Simulation summary

Within r2SCAN, Co2FeAl (Fm-3m) is found to have a shear modulus G of 121 GPa and an elastic modulus (E) of 303 GPa.

Within r2SCAN, Ti5Sb (Cmmm) is found to have a shear modulus G of 51 GPa and an elastic modulus (E) of 132 GPa.

Within PBEsol, Sc5Ru3 (P63/mcm) is found to have a shear modulus G of 41 GPa and an elastic modulus (E) of 110 GPa.

Ni2PtGa (P4/mmm) was studied in r2SCAN, where its shear modulus G equals 92 GPa and its elastic modulus (E) equals 240 GPa.